Simulation summary

Fd-3m LaRh2(100) on P63mc MgTe(11-20)
functional: r2SCAN+rVV10 with HSE06 band edges
remark: this method failed a lab check: a barrier's change between two metals on one substrate
Schottky barrier height for electrons: 1.50 eV
Schottky barrier height for holes: 1.61 eV

tetragonal iron platinum (001)/cubic indium arsenide (100) Schottky contact
functional: r2SCAN+rVV10 with HSE06 band edges
remark: this method failed a lab check: a barrier's change between two metals on one substrate
Schottky barrier height for electrons: -0.0777 eV
Schottky barrier height for holes: 0.368 eV

orthorhombic nickel germanide (001)/cubic beryllium selenide (100) Schottky contact
functional: r2SCAN+rVV10 with HSE06 band edges
remark: this method failed a lab check: a barrier's change between two metals on one substrate
Schottky barrier height for electrons: 1.71 eV
Schottky barrier height for holes: 1.63 eV

film of ruthenium aluminide (110) on zirconia(210) (polar orthorhombic hafnia structure)
functional: r2SCAN+rVV10 with HSE06 band edges
Schottky barrier height for electrons: 2.06 eV

hexagonal terbium(10-10)/tetragonal Ba3In2O6(001) Schottky contact
functional: r2SCAN+rVV10 with HSE06 band edges
remark: this method failed a lab check: a barrier's change between two metals on one substrate; 4f levels left out
Schottky barrier height for electrons: -0.550 eV
Schottky barrier height for holes: 2.67 eV

Ni(111) on NaTaO3(120) (orthorhombic perovskite structure)
functional: r2SCAN+rVV10 with HSE06 band edges
Schottky barrier height for electrons: 0.502 eV

Fm-3m VH2(111) on Pnma Ba3GeO(010)
functional: r2SCAN+rVV10 with HSE06 band edges
remark: this method failed a lab check: a barrier's change between two metals on one substrate
Schottky barrier height for electrons: 0.650 eV
Schottky barrier height for holes: -0.0695 eV

monoclinic Ni3Sn4(001)/cubic SiC2N4(110) Schottky contact
functional: r2SCAN+rVV10 with HSE06 band edges
remark: this method failed a lab check: a barrier's change between two metals on one substrate
Schottky barrier height for electrons: 3.32 eV
Schottky barrier height for holes: 2.24 eV

lanthanum on cadmium sulfide (10-10)
functional: r2SCAN with HSE06 band edges
remark: this method failed a lab check: a barrier's change between two contacts on one III–V crystal; this method failed a lab check: a barrier's change between two nitrides or other such compounds on Si or Ge
Schottky barrier height for electrons: -0.225 eV
Schottky barrier height for holes: 2.39 eV

lanthanum monosilicide on AlGaAs2(110)
functional: r2SCAN with HSE06 band edges
remark: this method failed a lab check: a barrier's change between two contacts on one III–V crystal; this method failed a lab check: a barrier's change between two nitrides or other such compounds on Si or Ge
Schottky barrier height for electrons: 0.960 eV
Schottky barrier height for holes: 0.779 eV

niobium diboride on indium arsenide (110)
functional: r2SCAN with HSE06 band edges
remark: this method failed a lab check: a barrier's change between two contacts on one III–V crystal; this method failed a lab check: a barrier's change between two nitrides or other such compounds on Si or Ge
Schottky barrier height for electrons: -0.627 eV
Schottky barrier height for holes: 0.876 eV

1L α-In2Se3 (tetrahedral indium down) in contact with silver(110)
functional: r2SCAN+rVV10 with HSE06 band edges
remark: this method failed a lab check: a barrier's change between two contacts, against spectra
Schottky barrier height for electrons: 0.0994 eV
Schottky barrier height for holes: 1.44 eV